Calculated properties

Q: What does DFT (r2SCAN) give for Fe₈VS₈ in Fm-3m, cubic?
A: The ΔH_f is -0.58 eV/atom.

Q: What does DFT (r2SCAN) give for Zr₃C in Cm, monoclinic (no spin)?
A: The atomic volume is 18.8 A^3/atom.

Q: What does DFT (r2SCAN) give for HfTcSb in F-43m, cubic?
A: The calculated energy band gap is 0.00 eV.

Q: What does DFT (r2SCAN) give for Bi₂O₃ (bismuth(III) oxide) in R3, rhombohedral?
A: The ΔH_f is -1.13 eV/atom.
As measured, Bi2O3 (P21/c) has a formation enthalpy of -570.7 kJ/mol, or -1.183 eV/atom (298 K).